First-principles data

rhombohedral intermetallic Pt4Ag (R-3m) was studied in EAM (force field), where its volume equals 15.2 Å3/atom.
The (110) surface of Pt4PdCu4 (I4/mmm) (11.3 Å film) was studied in PBEsol, where its surface energy γ equals 2.13 J/m2.
triclinic Ge4RuP4 (P1) was studied in HSE06, where its computed E_g equals 1.97 eV.
Within r2SCAN, SrPt2SnAs (P21/m) is found to have a volume of 21.4 Å3/atom.
The (101) surface plane of tetragonal intermetallic Nb3Pd2 (I4/mmm) (film thickness 11.0 Å) was studied in MS-B86bl, where its density of states within about 0.2 eV of the Fermi energy equals 0.956 states/eV per atom.
Within r2SCAN+rVV10, the (010) surface plane of orthorhombic zinc vanadium oxide ZnVO3 (Cmcm) (film thickness 20.3 Å) (remark: doubtful: it includes the strain energy of another functional's geometry) is found to have a surface energy γ of 0.90 J/m2.
The (10-10) surface of CoAg2Cu3 (P-3m1) (9.2 Å film) was studied in HSE06 (remark: doubtful: the cells may be in different spin or electronic states, so their differences needn't come from the stated change), where its density of states within about 0.2 eV of the Fermi energy equals 0.270 states/eV per atom, its spin polarization around the Fermi energy equals -2.45 % and its largest single-site spin moment (m_max) equals 2.215 μ_B.
K2Na2ThO4 (C2/m) was studied in r2SCAN+D3(BJ)-ATM, where its m_e* equals 0.63 mₑ.
Within MACE-MPA-0 (machine-learned potential), monoclinic Zn3CdSe2Te2 (Cm) is found to have a bulk modulus K of 46 GPa.
The (010) surface plane of monoclinic scandium nickel silicide Sc2Ni2Si (C2/c) (film thickness 5.0 Å) was studied in r2SCAN, where its E_vac − E_F equals 3.67 eV.
A neutral Sc vacancy (10-fold site) in orthorhombic scandium indium sulfide Sc4InS2 (Cmcm) (28-atom supercell, referenced to the pure elements) was studied in HSE06 (remark: doubtful: it includes the strain energy of another functional's geometry), where its energy of formation equals 2.19 eV.
Within r2SCAN, YFe2O6 (P-31m) is found to have an enthalpy of formation of -2.07 eV per atom.
The (100) surface plane of tetragonal intermetallic Sc4FeRh3 (I4/mmm) (film thickness 11.2 Å) was studied in PBEsol, where its E_vac − E_F equals 4.05 eV.
Within evGW0@r2SCAN, monoclinic WCl3Br (C2/m) (remark: doubtful) is found to have a computed largest energy gap near the Fermi level of 1.573 eV.
Neutral antisite Ba on the Ca sublattice in tetragonal ordered Ba0.75Ca0.25 (P4/mmm) (32-site supercell, μ_Ca at the Ca-rich limit) was studied in SG4 (remark: doubtful: it includes the strain energy of another functional's geometry), where its energy of formation equals -0.17 eV.
cubic beryllium zinc sulfide BeZn3S4 (P-43m) was studied in r2SCAN, where its enthalpy of formation equals -1.05 eV per atom.
Within r2SCAN+SOC, orthorhombic intermetallic Pd2Au3In (Fddd) (remark: doubtful: it includes the strain energy of another functional's geometry) is found to have an enthalpy of formation of -0.28 eV per atom.
Within r2SCAN+D4, the neutral O interstitial in rhombohedral ordered GaP0.375As0.625 (R3m) (48-atom supercell, referenced to the pure elements) (remark: doubtful: it includes the strain energy of another functional's geometry) is found to have an energy of formation of -1.66 eV.
A freestanding sheet of trigonal calcium cadmium iodide Ca2CdI6 (P-31m) (2L) was studied in r2SCAN+D3(BJ), where its cleavage energy E_cl equals 0.18 J/m2.
Within r2SCAN, rhombohedral platinum telluride Pt2Te3 (R-3m) is found to have a unit-cell parameter a of 4.024 Å and a unit cell dimension c of 53.06 Å. When it is measured, a = 4.003, c = 50.89 Å (rhombohedral, hexagonal axes).
Within rVV10, a freestanding sheet of monoclinic Sb2SSeTe (C2/m) (thickness 1 layer) is found to have an enthalpy of formation of -0.19 eV per atom.
orthorhombic cobalt(II) tellurite (CoTeO3) (Pnma) was studied in PBEsol (remark: not the ground state), where its G_Hill equals 53.21 GPa, its Young's modulus (Voigt–Reuss–Hill average) equals 137.9 GPa, its largest single-site spin moment (m_max) equals 2.491 μ_B, its ν_H equals 0.295, its isotropic aggregate V_P equals 5.199 km s⁻¹ and its transverse wave speed c_T in a polycrystalline solid equals 2.801 km s⁻¹.
A (10-11)-oriented film of intermetallic Pt2PdIn4 (ca. 7 Å thick, in the ordered crystal's own setting) was studied in TM, where its E_vac − E_F equals 4.21 eV.
Within MS-PBEl, rhombohedral Sc2GeSe4 (R3m) is found to have a computed gap between the highest occupied and lowest unoccupied levels of 0.122 eV.
Within sX-LDA, the (010) surface of Pb4SSeTe2 (Cm) (8.8 Å film) is found to have a CBM depth below vacuum of 3.87 eV.
Within r2SCAN, the (010) surface plane of monoclinic calcium yttrium copper telluride CaYCuTe3 (P21/m) (film thickness 6.3 Å) is found to have an ionization potential of 4.26 eV.
Within HISS+SOC, rhombohedral cadmium mercury oxide Cd2HgO3 (R-3m) is found to have a computed E_g of 2.24 eV.
Within r2SCAN, a freestanding sheet of monoclinic ordered PtSe1.5Te0.5 (P21/m) (thickness 1 layer) is found to have an ionization potential of 5.45 eV.
Within r2SCAN, neutral antisite Ag on the Au sublattice in tetragonal intermetallic HfAuAg (P4/nmm) (supercell of 24 atoms) is found to have an average displacement of first-nearest-neighbor atoms away from the defect site of 0.004 Å and a greatest distance moved by any host atom of 0.019 Å.
The (10-11) surface plane of rhombohedral Sn4SbP2 (R-3m) (film thickness 7.0 Å) was studied in optB88-vdW, where its density of states within about 0.2 eV of the Fermi energy equals 0.322 states/eV per atom.
monoclinic W3TaS2Se6 (Pm) was studied in rVV10, where its density of states within about 0.4 eV of the Fermi energy equals 0.287 states/eV per atom.
Ag substituting for Pt (next to 6 Co, 4 Pd and 2 Pt) in Co5Pt2Pd (Pmm2) (1 in 8) was studied in PBEsol, where its unit-cell parameter a equals 3.693 Å, its cell length b equals 3.700 Å, its unit cell dimension c equals 7.201 Å, its average bond length at the dopant site (12 nearest neighbors) equals 2.686 Å and its atomic volume change ΔΩ/Ω_0 equals 0.307 %.